Computed values

Within r²SCAN+rVV10, La8IrSe4S3 (R-3m, #166) (remark: metallic, and in good metals electrons carry most of the heat) is found to have a K/G of 2.04, a longitudinal speed of sound of 4.35 km s⁻¹, a sound velocity vT (shear mode) of 2.37 km s⁻¹, an average acoustic velocity of 2.64 km s⁻¹, a θ_Debye of 262 K and a κL,min of 0.56 W/(m·K).

YGa2Bi (P4/mmm, #123) was studied in r²SCAN (remark: metallic, and in good metals electrons carry most of the heat), where its K/G equals 2.06, its longitudinal speed of sound equals 3.62 km s⁻¹, its sound velocity vT (shear mode) equals 1.96 km s⁻¹, its average acoustic velocity equals 2.19 km s⁻¹, its θ_Debye equals 229 K and its κL,min equals 0.52 W/(m·K).

Within r²SCAN, LaMgNiAl (Cmc21, #36) (remark: metallic, and in good metals electrons carry most of the heat) is found to have a K/G of 1.70, a longitudinal speed of sound of 4.88 km s⁻¹, a sound velocity vT (shear mode) of 2.80 km s⁻¹, an average acoustic velocity of 3.11 km s⁻¹, a θ_Debye of 339 K and a κL,min of 0.78 W/(m·K).

Within r²SCAN+U, BiNiO4 (I41md, #109) is found to have a K/G of 2.57, a longitudinal speed of sound of 5.33 km s⁻¹, a sound velocity vT (shear mode) of 2.69 km s⁻¹, an average acoustic velocity of 3.02 km s⁻¹, a θ_Debye of 396 K and a κL,min of 1.2 W/(m·K).

Within r²SCAN, Sc6CrRu5 (Cmmm) (remark: metallic, and in good metals electrons carry most of the heat) is found to have a K/G of 2.35, a longitudinal speed of sound of 5.56 km s⁻¹, a sound velocity vT (shear mode) of 2.90 km s⁻¹, an average acoustic velocity of 3.24 km s⁻¹, a θ_Debye of 378 K and a κL,min of 0.97 W/(m·K).

Ba2TaMoN5 (Cmc21, #36) was studied in r²SCAN, where its K/G equals 2.51, its longitudinal speed of sound equals 4.50 km s⁻¹, its sound velocity vT (shear mode) equals 2.30 km s⁻¹, its average acoustic velocity equals 2.57 km s⁻¹, its θ_Debye equals 300 K and its κL,min equals 0.77 W/(m·K).

Within r²SCAN+U, BaPr2NiO5 (Immm) is found to have a K/G of 2.14, a longitudinal speed of sound of 5.53 km s⁻¹, a sound velocity vT (shear mode) of 2.97 km s⁻¹, an average acoustic velocity of 3.31 km s⁻¹, a θ_Debye of 399 K and a κL,min of 1.0 W/(m·K).

Within r²SCAN, Rb2CrH5 (P4/mmm, #123) is found to have a K/G of 1.44, a longitudinal speed of sound of 3.88 km s⁻¹, a sound velocity vT (shear mode) of 2.33 km s⁻¹, an average acoustic velocity of 2.58 km s⁻¹, a θ_Debye of 293 K and a κL,min of 0.69 W/(m·K).